Simulation summary

Sc₃Al₂GaN₆ (space group No. 25)
functional: vdW-DF2
hole conductivity effective mass (directional harmonic mean): 0.467 m0

GeSnO₄ (space group No. 65), [010] axis strained uniaxially by +1.5%
functional: DFT-LDA
mean atomic volume: 10.5 Å^3/atom

KLaHf₂O₆ (space group No. 25)
functional: MACE-MPA-0 (machine-learned potential)
remark: without LO-TO splitting
top zone-centre optical mode: 761 cm⁻¹

MnFe₂Co₃ (space group No. 65)
functional: r2SCAN meta-GGA
remark: doubtful: it includes the strain energy of another functional's geometry
formation enthalpy: -0.24 eV per atom